## ordered Ba₀.₅Ca₀.₅Au in P4/mmm, No. 123, Zr_Ca center, 1 in 8
HSE06 results
remark: doubtful: it includes the strain energy of another functional's geometry
energy of substitution: 0.89 eV

## SrPt₂GaAl in I-4m2, No. 119, Ni_Pt center, 1 in 10
r2SCAN results
lattice constant a: 4.221 Å
cell length c: 11.05 Å
average bond length at the dopant site (5 nearest neighbors): 2.481 Å
volume change per atom: -1.182 %